r2SCAN+U run on TiFeSr3O7 [Aea2, orthorhombic], temperature: 300 (remark: without scattering by spins) finished: maximum directional κL at 300 K from the r2SCAN+U phonon Boltzmann transport equation = 5.21 W/mK, average κL at 300 K without isotope scattering (r2SCAN+U, phonon BTE) = 4.51 W/mK, lattice thermal conductivity along the a axis at 300 K from the Boltzmann transport equation with r2SCAN+U = 5.11 W/mK, lattice thermal conductivity along the b axis at 300 K (BTE, r2SCAN+U) = 5.21 W/mK, lattice thermal conductivity along the c axis at 300 K (BTE, r2SCAN+U) = 3.20 W/mK
r2SCAN+U run on spinel cobalt gallate, temperature: 300 (remark: without scattering by spins) finished: maximum directional κL at 300 K from the r2SCAN+U phonon Boltzmann transport equation = 24.13 W/mK, average κL at 300 K without isotope scattering (r2SCAN+U, phonon BTE) = 24.26 W/mK, lattice thermal conductivity along the a axis at 300 K from the Boltzmann transport equation with r2SCAN+U = 24.13 W/mK, lattice thermal conductivity along the b axis at 300 K (BTE, r2SCAN+U) = 24.13 W/mK, lattice thermal conductivity along the c axis at 300 K (BTE, r2SCAN+U) = 24.13 W/mK [measured: thermal conductivity 13.4 W/(m K) (spinel, single crystal, 298 K)]
r2SCAN+U run on LiNiVO4 (lithium nickel vanadate) [P4122, tetragonal], temperature: 300 (remark: without scattering by spins) finished: maximum directional κL at 300 K from the r2SCAN+U phonon Boltzmann transport equation = 6.49 W/mK, average κL at 300 K without isotope scattering (r2SCAN+U, phonon BTE) = 6.41 W/mK, lattice thermal conductivity along the a axis at 300 K from the Boltzmann transport equation with r2SCAN+U = 6.31 W/mK, lattice thermal conductivity along the b axis at 300 K (BTE, r2SCAN+U) = 6.31 W/mK, lattice thermal conductivity along the c axis at 300 K (BTE, r2SCAN+U) = 6.49 W/mK
r2SCAN+U run on VTi2O4 [C2/m, monoclinic], temperature: 300 (remark: without scattering by spins) finished: maximum directional κL at 300 K from the r2SCAN+U phonon Boltzmann transport equation = 22.11 W/mK, average κL at 300 K without isotope scattering (r2SCAN+U, phonon BTE) = 19.20 W/mK, lattice thermal conductivity along the a axis at 300 K from the Boltzmann transport equation with r2SCAN+U = 13.93 W/mK, lattice thermal conductivity along the b axis at 300 K (BTE, r2SCAN+U) = 20.89 W/mK, lattice thermal conductivity along the c axis at 300 K (BTE, r2SCAN+U) = 21.69 W/mK